Simulation summary

With DFT-PBEsol, we obtain for an In-for-Ge substitution in a sheet of germanium disulfide (25% In doping) a computed largest eigenvalue gap in the neighborhood of the Fermi level of 1.322 eV and a computed energy of the lowest unoccupied state relative to the highest occupied state of 0.000 eV. With PET-MAD-S 1.6 (machine-learned potential), we obtain for the (100) surface of AlB2N2P (space group Imm2) (6.4 Å film) a γ_surf of 2.25 J m⁻². Calculations on GeHf5N8 (space group Pm) with DFT-r2SCAN (remark: doubtful: it includes the strain energy of another functional's geometry) yield a formation energy of -1.42 eV per atom. Calculations on a neutral Pd vacancy in LaPdCu4 (space group R3m) (24-atom cell, from the pure elements) with MACE-MPA-0 (machine-learned potential) yield an energy of formation of 1.51 eV. With PBE+D3(BJ), we obtain for a freestanding sheet of rhombohedral BiSbSTe₂ (space group R3m) (number of layers: 1) an effective mass of electrons of 0.10 m_e. With DFT-PBEsol, we obtain for a (001)-oriented surface of monoclinic CoCrSi₂ (cobalt chromium silicide) (space group P2₁) (13.6 Å slab) a net magnetic moment μ of 0.32 Bohr magnetons per atom. With DFT-PBE, we obtain for a (110)-oriented surface of zinc-blende indium phosphide (8.4 Å slab) an IP of 5.24 eV. In experiments on it, the ionisation energy is 5.68 eV (single crystal, (110) face, photoelectric threshold). With PBE+D3, we obtain for a sheet of MgCaCl4 (space group P2/m) (2 layers) an IP of 8.26 eV. With RPBE, we obtain for orthorhombic BaSrTiSnO₆ (space group Pmm2) (remark: doubtful: it includes the strain energy of another functional's geometry) a ΔH_mix relative to Ba₂TiSnO₆ (P4mm) and Sr₂TiSnO₆ (P4mm) of 4.006 meV atom⁻¹. With DFT (LDA), we obtain for a (11-20)-oriented surface of hexagonal ordered Ta₀.₅Nb₀.₅N (space group P-6m2) (5.9 Å slab) a density of states N(E) averaged over approximately EF ± 0.2 eV of 0.639 states/eV per atom. Calculations on monoclinic ScAlTaNbO₈ (space group Cm) with MACE-MPA-0+D3(BJ) (machine-learned potential) yield a formation energy of -3.14 eV per atom. Calculations on an In-for-Al substitution in zinc-blende aluminum phosphide (1/16 substitution) with RPBE yield a substitutional energy of 0.90 eV. Calculations on Ta substituting for Hf in SrHfO3 (space group Pnma) (12.5% Ta) with DFT-r2SCAN (remark: doubtful: the moment doesn't fit the electron count, so bands are partly filled on this k-mesh) yield a total spin magnetic moment of the cell of 0.630 μB and a maximum local spin moment of 0.175 μB. With PBE0@PBE, we obtain for a freestanding sheet of portlandite (CaH₂O₂) (N = 2 layers) a computed band gap of 6.07 eV. Calculations on hexagonal SbNbS₄ (space group P-6m2) with PBE+D3(BJ) yield an a of 3.421 Å and a lattice parameter c of 11.93 Å. With rev-vdW-DF2, we obtain for the (001) surface of MnAs (space group Pnma) (11.9 Å film) (remark: doubtful: it includes the strain energy of another functional's geometry) a γ_surf of 1.64 J m⁻².